Relaxed structures from a DFT study of PH3 adsorbed on α-cristobalite SiO2(101) with 4.9 OCH3 per nm²

They can include metastable forms and reference structures, such as a clean host or a free molecule. Learned potentials proposed many of the starting structures, and made any amorphous part.

A slab (C8H35O64PSi32), relaxed in r2SCAN+rVV10 with the first 40 atoms held:
140
Lattice="12.8567 0 0 -2.0524 12.6918 0 0 0 27" pbc="T T F"
H 7.08 2.814 5
H 3.353 5.987 5
H -0.375 9.16 5
H 8.755 12.333 5
H 1.73 0.184 5.474
H 10.859 3.357 5.474
H 7.132 6.53 5.474
H 3.405 9.703 5.474
O 5.86 1.102 6.332
O 2.133 4.275 6.332
O 11.262 7.448 6.332
O 7.535 10.621 6.332
Si 6.589 2.542 6.355
Si 2.862 5.715 6.355
Si -0.866 8.888 6.355
Si 8.264 12.061 6.355
Si 2.254 0.294 6.843
O 9.267 0.518 6.773
Si 11.383 3.467 6.843
O 5.539 3.691 6.773
Si 7.656 6.64 6.843
O 1.812 6.864 6.773
Si 3.929 9.813 6.843
O 10.941 10.037 6.773
O 0 2.816 6.898
O 9.129 5.989 6.898
O 5.402 9.162 6.898
O 1.675 12.335 6.898
Si 5.232 0.017 7.345
O 2.383 1.84 7.29
Si 1.505 3.19 7.345
O 11.512 5.013 7.29
Si 10.634 6.363 7.345
O 7.785 8.186 7.29
Si 6.907 9.536 7.345
O 4.058 11.358 7.29
O 7.806 2.577 7.414
O 4.078 5.75 7.414
O 0.351 8.923 7.414
O 9.48 12.096 7.414
Si 9.104 1.718 7.843
Si 5.376 4.889 7.841
Si 10.776 11.239 7.839
O 10.407 2.674 7.865
O 6.678 5.846 7.865
Si 1.652 8.065 7.85
O 2.952 9.023 7.864
O -0.773 12.19 7.867
O 5.268 0.65 8.833
O 1.541 3.833 8.828
O 10.665 7.002 8.83
O 6.93 10.159 8.836
O 8.907 1.115 9.326
O 5.175 4.253 9.309
O 1.486 7.479 9.346
O 10.548 10.651 9.323
Si 4.729 0.393 10.331
O 0.231 2.126 10.287
Si 0.981 3.558 10.315
O 9.318 5.319 10.292
Si 10.096 6.735 10.316
Si 6.381 9.921 10.335
O 1.961 11.637 10.35
O 5.603 8.507 10.373
O 3.681 1.548 10.741
O -0.056 4.717 10.737
O 9.076 7.909 10.74
O 5.37 11.109 10.741
Si 9.538 1.289 10.803
Si 5.8 4.43 10.787
Si 2.07 7.64 10.849
O -0.198 10.141 10.821
Si -1.667 10.805 10.794
O 11.003 0.617 10.878
O 7.267 3.761 10.883
O 3.544 6.998 10.984
O 5.956 5.997 11.133
O 9.688 2.851 11.192
O -1.516 12.354 11.236
Si 12.512 1.017 11.305
Si 8.776 4.18 11.296
O 2.174 9.193 11.286
Si 1.29 10.543 11.32
O 5.946 0.465 11.392
O 2.193 3.592 11.382
O 11.307 6.753 11.385
Si 5.082 7.337 11.356
O 7.609 9.967 11.385
Si 3.496 2.747 11.817
O 4.812 3.697 11.832
Si -0.246 5.909 11.818
O 1.067 6.857 11.844
Si 8.901 9.106 11.818
O 10.228 10.039 11.839
Si 5.188 12.298 11.828
O 8.56 0.548 11.851
O 12.582 1.655 12.791
O 8.861 4.783 12.798
O 1.237 11.185 12.809
O 5.272 7.809 12.895
O 3.223 2.211 13.316
O -0.521 5.371 13.316
O 8.629 8.579 13.319
O 4.918 11.757 13.324
H 6.787 6.516 13.52
H -0.669 10.96 13.604
H 9.777 6.889 13.719
H 4.344 0.517 13.769
H 0.701 3.743 13.752
H 6.006 10.039 13.763
C 0.367 10.681 13.815
H 10.063 3.503 13.904
C 5.881 6.99 13.899
H 0.436 9.592 13.896
C -0.07 0.91 13.985
H 5.175 2.068 14.042
H 8.309 3.208 14.05
C 9.08 3.978 13.952
H 6.884 11.57 14.003
H 10.198 12.648 13.962
H 0.997 0.725 14.127
C 4.214 1.548 14.102
C 0.483 4.748 14.117
H 1.406 5.337 14.115
C 9.607 7.897 14.102
H 10.556 8.441 14.105
C 5.912 11.075 14.091
H 5.179 6.225 14.241
H 2.549 7.777 14.308
H 3.139 9.754 14.333
H 6.136 7.637 14.737
H 12.411 1.503 14.819
H 9.041 4.631 14.823
H 0.667 11.119 14.767
H 3.872 1.557 15.138
H 0.102 4.691 15.137
H 9.228 7.839 15.123
H 5.595 11.094 15.134
P 3.191 8.651 15.224
H 1.972 8.997 15.867

A slab (C8H35O64PSi32), relaxed in r2SCAN+rVV10 with the first 40 atoms held:
140
Lattice="12.8567 0 0 -2.0524 12.6918 0 0 0 27" pbc="T T F"
H 7.08 2.814 5
H 3.353 5.987 5
H -0.375 9.16 5
H 8.755 12.333 5
H 1.73 0.184 5.474
H 10.859 3.357 5.474
H 7.132 6.53 5.474
H 3.405 9.703 5.474
O 5.86 1.102 6.332
O 2.133 4.275 6.332
O 11.262 7.448 6.332
O 7.535 10.621 6.332
Si 6.589 2.542 6.355
Si 2.862 5.715 6.355
Si -0.866 8.888 6.355
Si 8.264 12.061 6.355
Si 2.254 0.294 6.843
O 9.267 0.518 6.773
Si 11.383 3.467 6.843
O 5.539 3.691 6.773
Si 7.656 6.64 6.843
O 1.812 6.864 6.773
Si 3.929 9.813 6.843
O 10.941 10.037 6.773
O 0 2.816 6.898
O 9.129 5.989 6.898
O 5.402 9.162 6.898
O 1.675 12.335 6.898
Si 5.232 0.017 7.345
O 2.383 1.84 7.29
Si 1.505 3.19 7.345
O 11.512 5.013 7.29
Si 10.634 6.363 7.345
O 7.785 8.186 7.29
Si 6.907 9.536 7.345
O 4.058 11.358 7.29
O 7.806 2.577 7.414
O 4.078 5.75 7.414
O 0.351 8.923 7.414
O 9.48 12.096 7.414
Si 9.104 1.718 7.843
Si 5.375 4.889 7.841
Si 10.776 11.239 7.84
O 10.407 2.674 7.865
O 6.678 5.846 7.865
Si 1.653 8.064 7.851
O 2.952 9.024 7.864
O -0.773 12.189 7.867
O 5.267 0.649 8.833
O 1.54 3.832 8.828
O 10.663 7.001 8.83
O 6.93 10.159 8.837
O 8.908 1.114 9.325
O 5.174 4.255 9.309
O 1.49 7.479 9.346
O 10.546 10.653 9.323
Si 4.723 0.395 10.33
O 0.226 2.126 10.284
Si 0.976 3.559 10.314
O 9.306 5.322 10.29
Si 10.09 6.735 10.315
Si 6.376 9.922 10.333
O 1.95 11.642 10.349
O 5.595 8.51 10.37
O 3.678 1.553 10.737
O -0.062 4.718 10.732
O 9.072 7.913 10.736
O 5.367 11.113 10.736
Si 9.535 1.292 10.804
Si 5.795 4.433 10.789
O -0.204 10.14 10.826
Si -1.673 10.807 10.795
O 11 0.619 10.886
O 7.261 3.762 10.888
Si 2.066 7.64 10.853
O 3.54 7 10.994
O 5.952 6 11.136
O 9.685 2.854 11.188
O -1.519 12.356 11.237
Si 12.51 1.02 11.307
Si 8.771 4.182 11.296
O 2.171 9.195 11.282
Si 1.284 10.544 11.319
O 5.938 0.463 11.393
O 2.186 3.592 11.383
O 11.296 6.749 11.387
Si 5.079 7.341 11.358
O 7.601 9.966 11.388
Si 3.491 2.75 11.816
O 4.805 3.701 11.833
Si -0.252 5.909 11.818
O 1.055 6.861 11.839
Si 8.895 9.107 11.817
O 10.22 10.042 11.84
Si 5.185 12.3 11.824
O 8.554 0.553 11.85
O -0.268 1.661 12.792
O 8.859 4.78 12.8
O 1.236 11.182 12.81
O 5.286 7.824 12.892
O 3.22 2.208 13.313
O -0.527 5.365 13.313
O 8.627 8.574 13.318
O 4.919 11.756 13.321
H 6.721 6.441 13.515
H -0.652 10.911 13.635
H 9.775 6.883 13.711
H 4.346 0.518 13.769
H 0.77 3.798 13.762
H 6.042 10.062 13.765
C 0.393 10.654 13.826
H 10.117 3.528 13.877
C 9.124 3.978 13.948
C 5.877 7.011 13.907
H 0.479 9.564 13.895
C -0.045 0.919 13.984
H 5.173 2.071 14.038
H 6.882 11.613 14.015
H 10.213 12.662 13.978
H 1.023 0.724 14.104
C 4.213 1.549 14.1
H 8.373 3.19 14.06
C 0.492 4.787 14.132
C 9.609 7.891 14.094
H 10.559 8.434 14.09
C 5.921 11.096 14.095
H 1.377 5.427 14.16
H 3.221 9.77 14.208
H 5.131 6.328 14.325
H 6.24 7.675 14.691
H 12.461 1.52 14.824
H 9.087 4.63 14.821
H 0.699 11.092 14.776
P 2.964 8.624 15.001
H 3.872 1.559 15.135
H 0.087 4.696 15.14
H 9.238 7.835 15.118
H 5.594 11.107 15.134
H 4.229 8.667 15.64
H 2.34 9.372 16.037

A slab (C8H35O64PSi32), relaxed in r2SCAN+rVV10 with the first 40 atoms held:
140
Lattice="12.8567 0 0 -2.0524 12.6918 0 0 0 27" pbc="T T F"
H 7.08 2.814 5
H 3.353 5.987 5
H -0.375 9.16 5
H 8.755 12.333 5
H 1.73 0.184 5.474
H 10.859 3.357 5.474
H 7.132 6.53 5.474
H 3.405 9.703 5.474
O 5.86 1.102 6.332
O 2.133 4.275 6.332
O 11.262 7.448 6.332
O 7.535 10.621 6.332
Si 6.589 2.542 6.355
Si 2.862 5.715 6.355
Si -0.866 8.888 6.355
Si 8.264 12.061 6.355
Si 2.254 0.294 6.843
O 9.267 0.518 6.773
Si 11.383 3.467 6.843
O 5.539 3.691 6.773
Si 7.656 6.64 6.843
O 1.812 6.864 6.773
Si 3.929 9.813 6.843
O 10.941 10.037 6.773
O 0 2.816 6.898
O 9.129 5.989 6.898
O 5.402 9.162 6.898
O 1.675 12.335 6.898
Si 5.232 0.017 7.345
O 2.383 1.84 7.29
Si 1.505 3.19 7.345
O 11.512 5.013 7.29
Si 10.634 6.363 7.345
O 7.785 8.186 7.29
Si 6.907 9.536 7.345
O 4.058 11.358 7.29
O 7.806 2.577 7.414
O 4.078 5.75 7.414
O 0.351 8.923 7.414
O 9.48 12.096 7.414
Si 9.104 1.718 7.843
Si 5.375 4.889 7.841
Si 10.777 11.239 7.84
O 10.407 2.674 7.865
O 6.678 5.846 7.865
Si 1.652 8.065 7.85
O 2.952 9.023 7.864
O -0.773 12.19 7.867
O 5.267 0.65 8.832
O 1.541 3.832 8.828
O 10.665 7.002 8.83
O 6.93 10.159 8.836
O 8.907 1.115 9.326
O 5.175 4.253 9.309
O 1.486 7.479 9.346
O 10.549 10.651 9.323
Si 4.729 0.393 10.331
O 0.231 2.125 10.286
Si 0.981 3.557 10.315
O 9.318 5.318 10.292
Si 10.096 6.734 10.316
Si 6.38 9.921 10.335
O 1.961 11.637 10.349
O 5.603 8.507 10.373
O 3.681 1.547 10.741
O -0.056 4.716 10.737
O 9.076 7.909 10.74
O 5.37 11.109 10.741
Si 9.537 1.289 10.804
Si 5.8 4.43 10.787
Si 2.07 7.64 10.849
O -0.198 10.141 10.822
Si -1.668 10.805 10.794
O 11.002 0.617 10.878
O 7.266 3.76 10.883
O 3.543 6.998 10.984
O 5.955 5.997 11.133
O 9.688 2.85 11.193
O -1.516 12.354 11.237
Si 12.511 1.017 11.305
Si 8.775 4.18 11.296
O 2.174 9.193 11.286
Si 1.29 10.543 11.321
O 5.946 0.465 11.392
O 2.193 3.592 11.383
O 11.307 6.753 11.385
Si 5.082 7.337 11.356
O 7.609 9.966 11.385
Si 3.496 2.747 11.817
O 4.812 3.696 11.832
Si -0.245 5.909 11.819
O 1.067 6.857 11.844
Si 8.901 9.106 11.818
O 10.227 10.038 11.839
Si 5.188 12.298 11.828
O 8.56 0.547 11.851
O 12.582 1.657 12.791
O 8.861 4.784 12.797
O 1.238 11.186 12.808
O 5.272 7.808 12.895
O 3.223 2.211 13.316
O -0.52 5.371 13.317
O 8.629 8.578 13.319
O 4.917 11.757 13.324
H 6.789 6.517 13.519
H -0.668 10.968 13.605
H 9.779 6.889 13.717
H 4.344 0.515 13.768
H 0.699 3.742 13.754
H 6.004 10.037 13.759
C 0.366 10.686 13.815
H 10.031 3.471 13.901
C 5.881 6.989 13.899
H 0.431 9.596 13.897
C -0.073 0.914 13.986
H 5.176 2.065 14.04
C 9.064 3.979 13.954
H 6.881 11.568 14.007
H 10.2 12.649 13.963
H 0.995 0.733 14.133
C 4.215 1.547 14.101
H 8.269 3.235 14.062
C 0.486 4.749 14.116
H 1.41 5.334 14.108
C 9.607 7.896 14.102
H 10.555 8.442 14.107
C 5.909 11.073 14.091
H 5.18 6.222 14.239
H 2.539 7.77 14.297
H 3.133 9.745 14.33
H 6.134 7.635 14.737
H 12.403 1.506 14.818
H 9.053 4.638 14.822
H 0.668 11.123 14.767
H 3.874 1.556 15.137
H 0.108 4.696 15.137
H 9.227 7.836 15.122
H 5.59 11.088 15.133
P 3.182 8.639 15.218
H 1.962 8.985 15.859

A slab (C8H35O64PSi32), relaxed in r2SCAN+rVV10 with the first 40 atoms held:
140
Lattice="12.8567 0 0 -2.0524 12.6918 0 0 0 27" pbc="T T F"
H 7.08 2.814 5
H 3.353 5.987 5
H -0.375 9.16 5
H 8.755 12.333 5
H 1.73 0.184 5.474
H 10.859 3.357 5.474
H 7.132 6.53 5.474
H 3.405 9.703 5.474
O 5.86 1.102 6.332
O 2.133 4.275 6.332
O 11.262 7.448 6.332
O 7.535 10.621 6.332
Si 6.589 2.542 6.355
Si 2.862 5.715 6.355
Si -0.866 8.888 6.355
Si 8.264 12.061 6.355
Si 2.254 0.294 6.843
O 9.267 0.518 6.773
Si 11.383 3.467 6.843
O 5.539 3.691 6.773
Si 7.656 6.64 6.843
O 1.812 6.864 6.773
Si 3.929 9.813 6.843
O 10.941 10.037 6.773
O 0 2.816 6.898
O 9.129 5.989 6.898
O 5.402 9.162 6.898
O 1.675 12.335 6.898
Si 5.232 0.017 7.345
O 2.383 1.84 7.29
Si 1.505 3.19 7.345
O 11.512 5.013 7.29
Si 10.634 6.363 7.345
O 7.785 8.186 7.29
Si 6.907 9.536 7.345
O 4.058 11.358 7.29
O 7.806 2.577 7.414
O 4.078 5.75 7.414
O 0.351 8.923 7.414
O 9.48 12.096 7.414
Si 9.105 1.719 7.846
Si 5.376 4.891 7.842
Si 1.649 8.064 7.845
Si 10.778 11.236 7.843
O 10.408 2.675 7.865
O 6.679 5.847 7.865
O 2.952 9.02 7.865
O -0.776 12.193 7.865
O 5.262 0.655 8.83
O 1.53 3.818 8.835
O 10.666 7.011 8.825
O 6.931 10.17 8.832
O 8.922 1.129 9.337
O 5.176 4.279 9.32
O 1.455 7.465 9.329
O 10.581 10.623 9.321
Si 4.696 0.406 10.32
Si 0.972 3.576 10.329
O 9.337 5.324 10.288
Si 10.098 6.75 10.312
O 5.592 8.511 10.339
Si 6.371 9.926 10.325
O 1.877 11.675 10.318
O 0.201 2.157 10.353
O 3.672 1.582 10.728
O -0.048 4.756 10.732
O 9.07 7.919 10.729
O 5.356 11.109 10.734
Si 9.525 1.303 10.828
Si 5.8 4.458 10.799
Si 2.068 7.636 10.816
Si -1.655 10.795 10.802
O 10.991 0.637 10.94
O 7.267 3.793 10.885
O 3.532 6.964 10.909
O -0.188 10.129 10.895
O 9.669 2.863 11.233
O 5.949 6.021 11.177
O 2.22 9.196 11.21
O -1.506 12.357 11.181
Si 12.515 1.005 11.343
Si 8.774 4.207 11.307
Si 5.049 7.354 11.322
Si 1.323 10.536 11.316
O 5.91 0.452 11.386
O 2.192 3.622 11.389
O 11.31 6.79 11.379
O 7.59 9.962 11.384
Si 3.495 2.773 11.814
O 4.813 3.716 11.839
Si -0.244 5.945 11.815
O 1.071 6.894 11.847
Si 8.89 9.111 11.814
O 10.21 10.053 11.839
Si 5.159 12.297 11.82
O 8.525 0.555 11.852
O 8.846 4.842 12.795
O 5.15 7.9 12.843
O 1.408 11.132 12.821
O -0.221 1.529 12.872
O 3.225 2.229 13.311
O -0.536 5.4 13.307
O 8.613 8.571 13.311
O 4.875 11.749 13.313
H 1.318 0.423 13.731
H 4.394 0.559 13.729
H 0.6 3.703 13.709
H 9.844 6.94 13.717
H 5.851 9.953 13.688
H 6.445 6.591 13.808
C 0.291 0.731 13.938
H 10.164 3.719 13.937
H 2.607 9.842 13.922
C 9.136 4.086 13.966
C 5.478 7.077 13.959
C 1.626 10.322 13.972
C 5.829 10.981 14.049
H 6.831 11.412 13.966
C 4.217 1.57 14.098
H 5.159 2.126 14.085
H 8.449 3.24 14.069
C 0.429 4.708 14.098
H 1.378 5.251 14.12
H 4.71 6.316 14.123
C 9.609 7.931 14.108
H 10.524 8.529 14.143
H 0.852 9.554 14.067
H 10.476 12.535 14.096
H 10.162 0.983 14.299
H 0.276 1.343 14.841
H 9.018 4.744 14.827
H 5.536 7.72 14.837
H 1.59 10.973 14.845
H 3.846 1.525 15.122
H 0.034 4.639 15.112
H 9.209 7.836 15.118
H 5.526 10.997 15.097
H 8.642 0.951 15.686
P 10.041 1.195 15.696
H 8.295 12.538 16.014
